Calculated properties

r2SCAN+rVV10 gives a free-standing (111) film of 4 cation layers cut from polar orthorhombic (Pca21) ZrO2 (polar axis c, with 1 × (F⁻ added on the positive face and O replaced by F on the negative face) per 46 Å² cell) (remark: not checked against measurements) a mean cation Bader charge in cation layer 1 (counted from the polarization's positive face) of 2.67 e, a mean cation Bader charge in cation layer 2 (counted from the polarization's positive face) of 2.68 e, a mean cation Bader charge in cation layer 3 (counted from the polarization's positive face) of 2.69 e and a mean cation Bader charge in cation layer 4 (counted from the polarization's positive face) of 2.67 e.